HfNi4W, (100) surface slab, thickness ≈ 8 Å, indexed as {001} in the underlying tetragonal cell, Pt substituted for the outermost Ni
functional: WC
work function: 5.17 eV

(010) CuFeO3Sr surface (Amm2, orthorhombic), 3.9-Å-thick slab
functional: GGA-PBE
work function: 3.86 eV

LaNdTe6, two-dimensional crystal
functional: GGA-PBEsol
work function: 5.12 eV

(11-20) C2NbTa surface (R-3m, rhombohedral), 4.7-Å-thick slab
functional: GGA-PBEsol
work function: 4.16 eV

(100) InN4SbSr2 surface (C2/m, monoclinic), 11.6-Å-thick slab
functional: GGA-PBE
remark: doubtful
work function: 1.81 eV

GeSSe (P3m1, trigonal), two-dimensional crystal, 3 monolayers
functional: PBE+D3(BJ)
remark: doubtful
work function: 5.56 eV

AlNbN2 (R-3m), (11-20) surface, 7.2 Å film
functional: LDA
work function: 3.83 eV

(010) BaFe4P4Zr surface (C2/m, monoclinic), 7.7-Å-thick slab
functional: GGA-PBE
remark: doubtful
work function: 3.66 eV